Simulation summary

| crystal | method | remark | 200 °C forward rate constant, log10(k/s⁻¹) | 300 °C forward rate constant, log10(k/s⁻¹) | 400 °C forward rate constant, log10(k/s⁻¹) | log10 of the reverse reaction rate per site in s⁻¹ at unit coverages and 300 °C |
|---|---|---|---|---|---|---|
| Ta(CO)3* → Ta(CO)2* + CO* on the N-terminated ε-TaN(10-11) surface | harmonic transition-state theory on r2SCAN+rVV10//rev-vdW-DF2 | the same calculation in rev-vdW-DF2 missed its lab check on barriers | 8.3 | 9.0 | 9.5 | 8.6 |